Computed values

## rhombohedral Cs₃NbOS₃ (R3m)
r2SCAN+rVV10 results
nearest neighbours (Nb–O): 1.78 Å
nearest neighbours (Nb–S): 2.32 Å
nearest neighbours (Cs–O): 2.92 Å

## tetragonal CdCs₂MgP₂ (P4̄m2)
r2SCAN+rVV10 results
nearest neighbours (Cd–P): 2.68 Å
nearest neighbours (Mg–P): 2.68 Å
nearest neighbours (Cs–P): 3.55 Å

## orthorhombic CeHgRbTe₃ (Cmcm)
r2SCAN+rVV10 results
nearest neighbours (Hg–Te): 2.80 Å
nearest neighbours (Ce–Te): 3.21 Å
nearest neighbours (Rb–Te): 3.66 Å

## monoclinic Br₈CeKPb₂ (P2/m)
r2SCAN+U results
nearest neighbours (Ce–Br): 2.92 Å
nearest neighbours (Pb–Br): 2.95 Å
nearest neighbours (K–Br): 3.22 Å

## trigonal Ba₃Pt₂ (P3̄m1)
r2SCAN meta-GGA results
nearest neighbours (Ba–Pt): 3.20 Å

## trigonal Co₄Mn₂Zn₃ (P3̄m1)
r2SCAN meta-GGA results
nearest neighbours (Co–Co): 2.43 Å
nearest neighbours (Co–Zn): 2.44 Å
nearest neighbours (Mn–Co): 2.44 Å

## rhombohedral C₁₂H₁₈F₁₂FeN₆Sb₂ (R3̄)
r2SCAN+rVV10 results
nearest neighbours (C–H): 1.09 Å
nearest neighbours (C–N): 1.15 Å
nearest neighbours (Sb–F): 1.89 Å
nearest neighbours (Fe–N): 1.90 Å

## Ta2VRh9 (P4/mmm)
r2SCAN meta-GGA results
nearest neighbours (Rh–Rh): 2.66 Å
nearest neighbours (V–Rh): 2.66 Å
nearest neighbours (Ta–Rh): 2.71 Å

## triclinic C₂₀H₁₄S₂ (P1̄)
r2SCAN+rVV10 results
nearest neighbours (C–H): 1.08 Å
nearest neighbours (C–C): 1.38 Å
nearest neighbours (C–S): 1.64 Å

## rhombohedral AcAlCu₂ (R3̄m)
r2SCAN meta-GGA results
nearest neighbours (Cu–Al): 2.51 Å
nearest neighbours (Ac–Cu): 3.08 Å

## monoclinic Mn₂S₆Ta (C2/m)
r2SCAN+rVV10 results
nearest neighbours (Mn–S): 2.26 Å
nearest neighbours (Ta–S): 2.32 Å

## monoclinic C₃N₄Zr₈ (C2/m)
r2SCAN meta-GGA results
nearest neighbours (Zr–N): 2.26 Å
nearest neighbours (Zr–C): 2.31 Å